Computed values

With HSE06, we obtain for Ta on Mo's site beside an adatom of H in free-standing monolayer 2H-MoSe2 (remark: the same atoms are lower as another defect; such sites, shapes and spins missed their lab check) a distance from the Ta atom to its nearest neighbour, Se (charge -1) of 2.56 Å, a Bader charge of the Ta atom (charge -1) of 1.66 e, a distance from the H atom to its nearest neighbour, Se (charge -1) of 1.52 Å, a height of the H atom above the sheet's outer atomic plane (charge -1) of 1.14 Å and a Bader charge of the H atom (charge -1) of -0.08 e.